Relaxed structures from a DFT study of these cases:
- an S vacancy with added 2 F near the interface of amorphous HfO2 on monolayer WS2
- an S vacancy near the interface of amorphous HfO2 on monolayer WS2

They can include metastable forms and reference structures, such as a clean host or a free molecule. Learned potentials proposed many of the starting structures, and made any amorphous part.

A periodic cell (F2H8Hf46O96S31W16), relaxed in r2SCAN+rVV10:
199
Lattice="12.6808 0 0 0 10.9819 0 0 0 19.6542" pbc="T T T"
S 4.096 1.42 1.409
S 2.505 4.162 1.436
S 5.686 4.176 1.432
S 0.919 6.888 1.434
S 4.098 6.918 1.447
S 2.493 9.671 1.409
S 0.913 1.388 1.464
S 7.289 1.405 1.474
S 10.444 1.421 1.55
S 12.02 4.136 1.492
S 8.867 4.153 1.516
S 7.284 6.923 1.484
S 10.435 6.895 1.486
S 5.699 9.682 1.465
S 8.841 9.69 1.521
S 11.998 9.677 1.456
W 2.511 0.496 2.979
W 5.673 0.518 2.992
W 0.956 3.222 3.04
W 7.244 3.241 3.037
W 4.098 3.261 2.954
W 2.517 5.987 3.005
W 5.68 5.999 3.018
W 12.038 5.984 3.035
W 0.924 8.726 2.981
W 7.24 8.747 3.05
W 10.445 8.731 3.036
W 4.085 8.768 2.998
W 8.841 0.515 3.093
W 12.046 0.489 3.077
W 10.45 3.252 3.095
W 8.846 5.997 3.059
F 4.113 1.475 4.158
S 2.487 9.652 4.537
S 1.004 1.393 4.61
S 7.197 1.424 4.619
S 2.558 4.142 4.574
S 5.637 4.15 4.571
S 8.823 4.166 4.628
S 12.069 4.17 4.622
S 0.956 6.909 4.573
S 4.09 6.932 4.567
S 7.24 6.916 4.606
S 10.447 6.9 4.605
S 8.841 9.623 4.594
S 12.049 9.61 4.581
S 5.631 9.702 4.593
S 10.453 1.41 4.656
F 3.5 0.347 6.149
H 9.037 10.07 6.735
H 11.236 7.513 7.099
H 9.093 3.418 7.198
O 11.985 10.667 7.222
O 12.15 2.547 7.293
O 2.752 2.483 7.407
O 12.165 7.556 7.359
O 9.247 10.753 7.379
H 6.355 5.414 7.485
Hf 10.802 1.186 7.568
O 1.582 4.834 7.632
O 6.845 6.256 7.555
O 3.724 6.501 7.706
O 5.442 3.853 7.835
O 9.017 2.783 7.93
O 2.016 9.728 7.916
O 4.454 9.694 7.895
Hf 3.239 0.568 8.084
O 5.31 1.07 8.262
Hf 3.63 4.555 8.292
O 11.062 4.972 8.333
Hf 1.071 2.916 8.408
Hf 0.107 9.325 8.391
O 7.673 8.936 8.507
Hf 0.14 5.867 8.578
Hf 3.351 8.165 8.636
Hf 6.711 2.57 8.688
Hf 6.085 10.177 8.88
O 1.355 7.533 9.071
O 1.159 1.077 9.17
O 7.624 0.661 9.285
Hf 7.303 6.983 9.288
O 10.805 8.823 9.44
Hf 9.205 10.025 9.439
O 10.59 0.696 9.46
O 9.228 6.429 9.462
O 7.583 4.414 9.587
Hf 9.706 4.39 9.649
O 5.425 8.015 9.619
O 2.978 3.198 9.746
O 0.606 4.297 9.898
O 3.278 0.122 10.233
O 3.866 5.473 10.207
O 0.53 9.736 10.351
O 12.288 6.556 10.503
O 6.064 2.527 10.553
O 11.226 3.175 10.601
O 3.155 8.253 10.759
O 5.92 10.541 10.812
O 8.545 8.524 10.89
O 8.674 2.646 11.031
Hf 10.319 7.344 10.977
Hf 1.34 0.544 11.104
O 6.625 6.197 11.161
Hf 0.973 7.979 11.181
Hf 10.443 1.545 11.345
Hf 4.732 6.939 11.299
O 9.006 10.911 11.349
Hf 7.23 1.046 11.442
O 10.355 5.324 11.414
Hf 3.113 3.995 11.546
Hf 6.976 4.141 11.594
Hf 12.303 4.67 11.67
Hf 4.127 10.173 11.807
O 1.626 5.369 12.009
O 1.909 2.278 12.131
O 12.182 0.754 12.204
O 11.746 8.286 12.166
O 5.052 4.205 12.382
O 5.308 8.587 12.507
O 2.161 10.235 12.46
Hf 8.385 9.286 12.792
O 4.633 0.607 13.042
O 9.403 7.381 13.032
O 1.64 7.864 13.033
O 6.995 2.404 13.07
O 8.32 4.664 13.084
O 3.881 6.497 13.165
O 7.245 10.854 13.201
O 9.934 1.689 13.326
O 12.409 3.559 13.404
O 10.074 9.824 13.57
O 12.302 6.138 13.665
O 2.918 3.994 13.751
Hf 1.913 6.057 14.008
Hf 11.317 0.353 14.145
Hf 11.189 7.933 14.09
Hf 1.45 2.57 14.153
Hf 8.661 2.998 14.316
O 6.151 5.952 14.264
Hf 5.133 7.733 14.338
Hf 5.993 0.884 14.433
Hf 8.182 6.277 14.43
O 7.306 8.311 14.417
Hf 1.735 9.447 14.37
Hf 4.776 4.46 14.499
O 12.384 9.581 14.586
O 1.857 0.529 14.688
O 3.674 9.084 14.86
O 4.923 2.493 15.18
Hf 11.69 4.763 15.188
O 10.118 6.152 15.174
O 1.064 4.554 15.347
O 12.578 1.736 15.381
O 1.49 7.529 15.381
O 10.31 3.251 15.501
O 3.558 5.823 15.517
O 7.641 1.769 15.561
O 7.942 4.519 15.56
O 5.825 10.304 15.68
O 10.323 0.52 15.836
O 10.065 8.696 15.913
O 2.401 2.58 16.141
O 12.121 6.535 16.423
O 5.363 7.8 16.38
O 7.981 6.946 16.529
Hf 7.187 8.9 16.57
Hf 1.41 0.708 16.736
O 5.413 4.495 16.657
O 1.774 9.662 16.661
Hf 4.013 9.499 16.858
Hf 11.348 2.08 17.058
Hf 4.359 2.439 17.136
Hf 10.312 7.094 17.135
O 11.956 4.078 17.189
O 8.208 10.493 17.219
O 3.464 0.518 17.342
Hf 1.359 3.975 17.308
Hf 0.967 7.719 17.255
Hf 7.319 5.07 17.361
Hf 10.401 10.162 17.373
O 12.201 0.121 17.465
Hf 7.864 1.539 17.516
Hf 3.927 5.98 17.48
O 3.193 7.911 17.838
O 1.762 5.911 17.887
O 5.922 1.531 17.97
O 0.685 2.211 18.046
O 11.779 8.444 17.955
O 3.383 3.98 18.101
O 9.859 1.291 18.214
O 7.902 3.423 18.192
O 5.782 9.442 18.152
O 9.31 5.629 18.254
O 9.188 8.501 18.344
H 5.972 10.336 18.48
H 9.7 4.812 18.587
O 5.787 6.141 18.553
H 5.954 7.025 18.904
H 9.17 8.287 19.28

A periodic cell (F2H8Hf46O96S31W16), relaxed in r2SCAN+rVV10:
199
Lattice="12.6808 0 0 0 10.9819 0 0 0 19.6542" pbc="T T T"
S 4.195 1.382 1.41
S 2.61 4.127 1.441
S 5.784 4.141 1.426
S 1.026 6.853 1.438
S 2.599 9.634 1.413
S 1.022 1.351 1.462
S 7.389 1.366 1.459
S 10.552 1.381 1.534
S 8.972 4.114 1.499
S 12.13 4.101 1.484
S 4.195 6.883 1.453
S 7.382 6.884 1.473
S 10.542 6.859 1.473
S 5.802 9.641 1.463
S 8.951 9.647 1.513
S 12.11 9.637 1.453
W 2.615 0.459 2.984
W 5.779 0.48 2.985
W 1.059 3.186 3.039
W 4.203 3.223 2.956
W 7.348 3.204 3.021
W 12.14 5.947 3.03
W 2.619 5.95 3.013
W 5.783 5.961 3.015
W 8.95 5.959 3.043
W 1.03 8.688 2.985
W 4.19 8.731 3.002
W 7.347 8.708 3.044
W 10.554 8.692 3.029
W 8.945 0.478 3.077
W 12.149 0.452 3.069
W 10.555 3.213 3.079
F 4.226 1.434 4.159
S 2.594 9.614 4.542
S 1.099 1.356 4.608
S 7.306 1.389 4.605
S 10.55 1.375 4.641
S 2.662 4.102 4.578
S 5.748 4.111 4.565
S 8.928 4.128 4.611
S 12.166 4.131 4.614
S 1.054 6.871 4.577
S 4.198 6.893 4.571
S 7.35 6.876 4.597
S 10.547 6.86 4.594
S 8.95 9.588 4.584
S 12.153 9.576 4.579
S 5.741 9.666 4.591
F 3.492 0.371 6.15
H 9.045 10.073 6.727
H 11.221 7.519 7.084
H 9.075 3.425 7.192
O 11.949 10.666 7.213
O 12.127 2.552 7.288
O 12.148 7.563 7.35
O 2.724 2.492 7.405
O 9.211 10.77 7.369
H 6.324 5.427 7.477
O 6.812 6.269 7.547
Hf 10.778 1.192 7.563
O 1.556 4.841 7.625
O 3.695 6.511 7.7
O 5.414 3.862 7.829
O 8.995 2.791 7.924
O 1.99 9.74 7.909
O 4.428 9.704 7.89
Hf 3.213 0.579 8.084
O 5.284 1.08 8.261
Hf 3.603 4.564 8.286
O 11.039 4.98 8.328
Hf 1.044 2.925 8.406
Hf 0.082 9.333 8.385
O 7.647 8.944 8.502
Hf 0.116 5.876 8.573
Hf 3.326 8.174 8.631
Hf 6.685 2.58 8.682
Hf 6.059 10.186 8.874
O 1.33 7.543 9.067
O 1.133 1.084 9.166
O 7.599 0.67 9.28
Hf 7.275 6.992 9.282
O 10.778 8.83 9.431
Hf 9.178 10.035 9.433
O 10.566 0.702 9.456
O 9.201 6.436 9.455
O 7.557 4.422 9.58
Hf 9.681 4.398 9.642
O 5.398 8.024 9.614
O 2.955 3.205 9.742
O 0.584 4.307 9.895
O 3.252 0.131 10.23
O 3.836 5.483 10.202
O 0.504 9.745 10.346
O 6.037 2.536 10.547
O 12.262 6.565 10.498
O 11.202 3.183 10.594
O 3.129 8.262 10.756
O 5.893 10.55 10.807
O 8.519 8.533 10.884
O 8.649 2.655 11.025
Hf 10.293 7.353 10.969
Hf 1.314 0.551 11.1
O 6.599 6.205 11.154
Hf 0.946 7.988 11.177
Hf 10.417 1.554 11.339
Hf 4.705 6.946 11.295
O 8.98 10.919 11.342
Hf 7.204 1.054 11.437
O 10.329 5.333 11.407
Hf 3.085 4.004 11.541
Hf 6.949 4.15 11.586
Hf 12.277 4.68 11.665
Hf 4.101 10.181 11.803
O 1.599 5.378 12.006
O 1.882 2.286 12.127
O 12.156 0.762 12.199
O 11.719 8.295 12.16
O 5.024 4.215 12.375
O 5.283 8.595 12.502
O 2.135 10.242 12.456
Hf 8.358 9.294 12.787
O 4.605 0.612 13.04
O 9.376 7.389 13.025
O 1.612 7.872 13.03
O 6.967 2.412 13.063
O 8.294 4.67 13.075
O 3.854 6.508 13.161
O 7.22 10.863 13.195
O 9.908 1.697 13.319
O 12.382 3.567 13.399
O 10.048 9.833 13.562
O 2.891 4.002 13.746
O 12.274 6.146 13.658
Hf 1.888 6.066 14.004
Hf 11.291 0.361 14.137
Hf 1.422 2.579 14.148
Hf 11.161 7.941 14.083
Hf 8.633 3.005 14.308
O 6.123 5.961 14.257
Hf 5.11 7.745 14.335
Hf 5.967 0.889 14.43
Hf 8.154 6.284 14.42
O 7.28 8.319 14.412
Hf 1.708 9.454 14.366
Hf 4.749 4.468 14.492
O 12.356 9.587 14.583
O 1.827 0.536 14.684
O 3.646 9.09 14.858
O 4.895 2.5 15.174
Hf 11.662 4.771 15.18
O 10.089 6.158 15.165
O 1.036 4.563 15.341
O 12.55 1.745 15.376
O 1.463 7.536 15.379
O 10.282 3.259 15.495
O 3.531 5.831 15.511
O 7.611 1.78 15.556
O 7.912 4.523 15.551
O 5.798 10.31 15.675
O 10.295 0.53 15.828
O 10.026 8.704 15.902
O 2.37 2.587 16.136
O 12.09 6.548 16.414
O 5.34 7.808 16.378
O 7.952 6.944 16.512
Hf 7.169 8.905 16.571
Hf 1.379 0.715 16.733
O 5.385 4.502 16.651
O 1.744 9.669 16.66
Hf 3.988 9.507 16.855
Hf 11.319 2.09 17.053
Hf 4.33 2.447 17.128
Hf 10.276 7.101 17.125
O 11.927 4.089 17.182
Hf 0.932 7.729 17.248
O 8.178 10.514 17.205
O 3.436 0.526 17.336
Hf 1.329 3.984 17.302
Hf 7.29 5.077 17.352
Hf 10.365 10.174 17.361
O 12.168 0.129 17.459
Hf 7.834 1.554 17.513
Hf 3.899 5.989 17.473
O 3.167 7.918 17.834
O 1.731 5.921 17.878
O 5.892 1.543 17.967
O 0.654 2.219 18.041
O 11.73 8.452 17.95
O 3.353 3.991 18.092
O 5.756 9.454 18.148
O 9.829 1.302 18.208
O 7.875 3.437 18.191
O 9.277 5.642 18.251
O 9.114 8.504 18.304
O 5.764 6.148 18.546
H 5.946 10.351 18.471
H 9.663 4.826 18.59
H 5.928 7.031 18.899
H 9.03 8.314 19.242

A periodic cell (F2H8Hf46O96S31W16), relaxed in r2SCAN+rVV10:
199
Lattice="12.6808 0 0 0 10.9819 0 0 0 19.6542" pbc="T T T"
S 7.816 1.207 1.503
S 11.045 1.209 1.505
S 0.006 3.915 1.548
S 6.227 3.995 1.545
S 9.458 3.963 1.479
S 7.819 6.748 1.523
S 11.045 6.685 1.478
S 12.639 9.435 1.514
S 9.423 9.454 1.529
S 1.556 6.658 1.565
S 4.645 6.754 1.649
S 6.22 9.501 1.637
S 1.574 1.166 1.681
S 3.139 3.924 1.658
S 3.095 9.494 1.698
S 4.569 1.164 1.84
W 9.436 5.804 3.039
W 11.032 8.514 3.049
W 9.439 0.318 3.057
W 12.566 0.271 3.115
W 11.036 3.049 3.065
W 7.873 3.07 3.051
W 6.288 5.824 3.129
W 12.611 5.761 3.084
W 1.481 8.465 3.134
W 7.834 8.557 3.122
W 6.342 0.352 3.177
W 1.525 3.016 3.213
W 4.77 3.099 3.202
W 3.103 5.759 3.196
W 4.671 8.547 3.241
W 2.975 0.214 3.438
F 5.324 1.586 4.497
S 10.971 1.231 4.63
S 9.453 3.985 4.61
S 11.001 6.689 4.605
S 9.465 9.447 4.608
S 7.95 1.272 4.658
S 6.377 4.029 4.693
S 12.569 3.972 4.679
S 1.464 6.643 4.709
S 7.896 6.726 4.659
S 12.562 9.401 4.652
S 1.282 1.204 4.778
S 3.14 3.917 4.779
S 4.715 6.678 4.75
S 2.98 9.234 4.792
S 6.285 9.506 4.755
F 3.667 0.573 5.321
H 9.014 10.091 6.708
H 11.129 7.498 7.068
H 8.951 3.451 7.169
O 2.425 2.174 7.28
O 11.974 2.609 7.343
O 11.816 10.686 7.257
H 6.21 5.484 7.435
O 12.034 7.567 7.395
O 9.072 10.806 7.352
O 6.645 6.349 7.543
Hf 10.646 1.223 7.561
O 1.496 4.818 7.623
O 3.562 6.65 7.635
O 5.253 3.928 7.795
O 4.257 9.812 7.814
O 8.86 2.85 7.929
O 1.841 9.819 7.937
Hf 3.048 0.566 8.241
O 5.109 1.136 8.241
Hf 3.503 4.749 8.275
Hf 0.94 2.908 8.385
O 10.936 5.024 8.353
Hf 12.595 9.341 8.422
O 7.499 9.002 8.494
Hf 0.023 5.877 8.58
Hf 3.191 8.257 8.639
Hf 6.519 2.64 8.658
Hf 5.917 10.247 8.838
O 1.225 7.564 9.065
O 7.436 0.724 9.248
O 0.934 1.143 9.287
Hf 7.128 7.065 9.271
O 9.048 6.482 9.437
O 10.632 8.892 9.43
Hf 9.023 10.094 9.425
O 10.401 0.756 9.455
O 2.892 3.257 9.618
Hf 9.531 4.447 9.629
O 7.397 4.471 9.565
O 5.227 8.116 9.586
O 0.517 4.322 9.928
O 3.635 5.606 10.16
O 3.098 0.217 10.262
O 0.383 9.746 10.375
O 5.877 2.591 10.523
O 12.11 6.598 10.461
O 11.053 3.24 10.593
O 2.988 8.337 10.773
O 5.731 10.613 10.772
O 8.37 8.586 10.872
O 8.488 2.708 11.012
Hf 10.141 7.403 10.962
O 6.433 6.275 11.12
Hf 1.104 0.581 11.184
Hf 0.814 7.976 11.192
Hf 10.242 1.617 11.334
Hf 4.548 7.014 11.317
O 8.806 10.979 11.329
Hf 7.031 1.116 11.432
O 10.178 5.386 11.4
Hf 2.869 4.063 11.46
Hf 6.774 4.213 11.566
Hf 12.123 4.73 11.657
Hf 3.967 10.24 11.824
O 1.444 5.508 11.979
O 1.723 2.359 12.104
O 11.572 8.316 12.149
O 11.981 0.812 12.21
O 4.816 4.318 12.295
O 5.158 8.662 12.496
O 2.02 10.312 12.494
Hf 8.199 9.353 12.782
O 4.484 0.681 13.029
O 6.793 2.491 13.045
O 8.124 4.736 13.049
O 9.218 7.449 13.012
O 1.452 7.952 13.051
O 3.696 6.609 13.169
O 7.071 10.933 13.195
O 9.745 1.758 13.313
O 12.24 3.635 13.387
O 9.896 9.891 13.54
O 2.719 4.089 13.697
O 12.128 6.208 13.662
Hf 1.729 6.137 14.01
Hf 11.002 7.999 14.083
Hf 11.122 0.423 14.156
Hf 1.27 2.656 14.156
O 5.959 6.023 14.221
Hf 8.471 3.077 14.297
Hf 7.994 6.346 14.408
Hf 4.972 7.825 14.351
O 7.128 8.381 14.413
Hf 1.556 9.521 14.392
Hf 5.824 0.95 14.451
Hf 4.578 4.536 14.461
O 12.196 9.648 14.576
O 1.663 0.61 14.685
O 3.501 9.162 14.867
O 4.725 2.568 15.146
Hf 11.504 4.839 15.187
O 9.932 6.224 15.152
O 0.88 4.628 15.342
O 12.386 1.823 15.37
O 1.317 7.601 15.395
O 7.453 1.853 15.549
O 10.123 3.33 15.481
O 7.749 4.587 15.528
O 3.373 5.882 15.502
O 5.65 10.365 15.688
O 10.121 0.605 15.829
O 9.853 8.774 15.893
O 2.21 2.665 16.13
O 11.922 6.634 16.404
O 5.191 7.865 16.387
O 7.794 6.989 16.491
O 5.229 4.563 16.625
Hf 7.028 8.956 16.613
Hf 1.226 0.789 16.737
O 1.588 9.739 16.666
Hf 3.843 9.578 16.874
Hf 11.161 2.157 17.058
Hf 4.178 2.536 17.117
Hf 10.102 7.173 17.121
O 11.766 4.161 17.18
O 8.018 10.597 17.182
O 3.289 0.602 17.319
Hf 1.168 4.053 17.313
Hf 7.143 5.133 17.346
Hf 0.764 7.802 17.257
O 12.01 0.188 17.428
Hf 10.195 10.246 17.37
Hf 7.683 1.624 17.516
Hf 3.745 6.058 17.468
O 3.012 7.981 17.833
O 1.558 5.998 17.862
O 5.742 1.649 17.954
O 0.489 2.28 18.035
O 11.527 8.525 17.956
O 3.187 4.074 18.081
O 9.685 1.345 18.217
O 7.776 3.503 18.167
O 5.6 9.5 18.177
O 9.115 5.721 18.253
O 8.864 8.569 18.259
O 5.619 6.16 18.539
H 9.493 4.927 18.648
H 5.793 10.366 18.568
H 5.778 6.976 19.03
H 8.752 8.414 19.203

A periodic cell (F2H8Hf46O96S31W16, charge +1, net moment 1 μB), relaxed in r2SCAN+rVV10:
199
Lattice="12.6808 0 0 0 10.9819 0 0 0 19.6542" pbc="T T T"
S 7.849 1.201 1.5
S 11.067 1.202 1.496
S 0.025 3.911 1.542
S 6.261 3.996 1.542
S 9.483 3.961 1.473
S 7.846 6.744 1.523
S 11.068 6.679 1.478
S 9.45 9.445 1.528
S 12.663 9.421 1.515
S 1.582 6.643 1.57
S 6.247 9.49 1.635
S 1.593 1.157 1.68
S 3.166 3.914 1.657
S 4.672 6.737 1.652
S 3.119 9.472 1.707
S 4.607 1.161 1.844
W 7.901 3.065 3.044
W 9.46 5.798 3.037
W 11.057 8.505 3.049
W 9.468 0.309 3.05
W 12.585 0.263 3.107
W 11.059 3.04 3.056
W 6.317 5.819 3.129
W 12.632 5.754 3.082
W 1.502 8.449 3.136
W 7.859 8.554 3.122
W 6.377 0.344 3.171
W 1.538 3.006 3.206
W 4.805 3.096 3.196
W 3.131 5.74 3.2
W 4.696 8.527 3.243
W 3.008 0.207 3.434
F 5.358 1.58 4.487
S 10.996 1.224 4.623
S 7.983 1.265 4.649
S 9.481 3.978 4.604
S 11.025 6.682 4.604
S 9.493 9.444 4.608
S 6.409 4.023 4.688
S 12.588 3.962 4.67
S 1.487 6.626 4.708
S 7.925 6.722 4.66
S 12.585 9.395 4.651
S 1.299 1.2 4.763
S 3.167 3.896 4.77
S 4.744 6.663 4.752
S 3.008 9.216 4.784
S 6.313 9.502 4.75
F 3.688 0.569 5.269
H 9.05 10.088 6.724
H 11.077 7.487 7.147
O 2.397 2.136 7.247
H 8.974 3.455 7.183
O 11.802 10.678 7.245
O 11.976 2.605 7.312
O 9.065 10.824 7.346
H 6.215 5.485 7.443
O 12.008 7.561 7.393
O 6.648 6.355 7.53
Hf 10.646 1.224 7.588
O 1.497 4.817 7.609
O 3.554 6.666 7.609
O 5.246 3.935 7.78
O 4.242 9.822 7.816
O 8.872 2.841 7.929
O 1.83 9.822 7.936
O 5.095 1.141 8.246
Hf 3.032 0.568 8.269
Hf 3.504 4.768 8.274
Hf 0.938 2.907 8.37
O 10.931 5.021 8.35
Hf 12.582 9.336 8.424
O 7.49 9.011 8.489
Hf 0.019 5.873 8.583
Hf 3.182 8.26 8.639
Hf 6.506 2.642 8.663
Hf 5.905 10.252 8.846
O 1.216 7.566 9.056
O 7.428 0.729 9.249
O 0.925 1.151 9.29
Hf 7.122 7.074 9.268
O 9.04 6.482 9.435
O 10.62 8.891 9.422
Hf 9.012 10.097 9.433
O 10.409 0.747 9.472
O 2.888 3.253 9.592
Hf 9.524 4.447 9.633
O 7.391 4.466 9.559
O 5.218 8.12 9.58
O 0.515 4.32 9.921
O 3.622 5.612 10.15
O 3.083 0.222 10.281
O 0.371 9.747 10.372
O 5.865 2.595 10.525
O 12.104 6.598 10.459
O 11.048 3.238 10.592
O 2.979 8.336 10.773
O 5.718 10.62 10.777
O 8.361 8.589 10.869
O 8.479 2.712 11.019
Hf 10.132 7.402 10.963
O 6.425 6.277 11.11
Hf 1.087 0.58 11.191
Hf 0.806 7.978 11.193
O 8.795 0.001 11.332
Hf 10.233 1.622 11.348
Hf 4.539 7.014 11.319
Hf 7.02 1.121 11.438
Hf 2.855 4.057 11.449
O 10.172 5.386 11.4
Hf 6.764 4.219 11.566
Hf 12.117 4.729 11.657
Hf 3.957 10.242 11.838
O 1.439 5.505 11.973
O 1.711 2.363 12.097
O 11.562 8.318 12.149
O 11.97 0.813 12.223
O 4.801 4.33 12.284
O 5.153 8.66 12.495
O 2.005 10.31 12.497
Hf 8.19 9.356 12.784
O 4.47 0.685 13.039
O 6.778 2.497 13.049
O 9.207 7.452 13.011
O 8.113 4.74 13.051
O 1.438 7.951 13.052
O 3.686 6.615 13.171
O 7.06 10.937 13.198
O 9.734 1.758 13.323
O 12.23 3.633 13.387
O 9.886 9.892 13.547
O 2.711 4.087 13.69
O 12.119 6.206 13.655
Hf 1.722 6.136 14.007
Hf 10.994 7.999 14.082
Hf 11.111 0.422 14.167
Hf 1.261 2.656 14.156
O 5.949 6.023 14.222
Hf 8.461 3.082 14.3
Hf 7.984 6.349 14.409
Hf 4.964 7.827 14.352
O 7.119 8.385 14.415
Hf 1.547 9.521 14.395
Hf 5.815 0.955 14.455
Hf 4.569 4.535 14.456
O 12.186 9.645 14.587
O 1.652 0.612 14.689
O 3.497 9.172 14.865
O 4.719 2.574 15.154
Hf 11.495 4.842 15.182
O 9.921 6.228 15.151
O 0.871 4.628 15.34
O 12.378 1.827 15.379
O 1.324 7.6 15.396
O 10.113 3.335 15.486
O 7.741 4.591 15.535
O 3.363 5.873 15.504
O 7.444 1.858 15.552
O 5.646 10.374 15.7
O 10.111 0.61 15.842
O 9.833 8.784 15.905
O 2.204 2.668 16.135
O 11.913 6.65 16.387
O 5.184 7.87 16.389
O 7.783 6.993 16.495
O 5.221 4.566 16.638
Hf 7.026 8.965 16.608
Hf 1.217 0.792 16.741
O 1.582 9.742 16.669
Hf 3.836 9.581 16.874
Hf 11.152 2.164 17.063
Hf 4.17 2.54 17.123
Hf 10.091 7.175 17.118
O 11.758 4.171 17.183
O 8.009 10.604 17.207
O 3.281 0.605 17.329
Hf 1.16 4.059 17.311
Hf 7.129 5.141 17.347
Hf 0.755 7.805 17.252
O 12.001 0.194 17.442
Hf 10.186 10.249 17.379
Hf 7.677 1.635 17.517
Hf 3.737 6.06 17.465
O 3.009 7.985 17.843
O 1.546 6.003 17.868
O 5.736 1.655 17.97
O 0.483 2.289 18.045
O 11.519 8.523 17.967
O 3.178 4.077 18.094
O 9.677 1.362 18.233
O 7.758 3.515 18.187
O 5.596 9.499 18.186
O 9.109 5.729 18.265
O 8.853 8.567 18.269
H 9.49 4.914 18.612
O 5.609 6.191 18.55
H 5.794 10.377 18.55
H 5.765 7.065 18.93
H 8.729 8.367 19.201
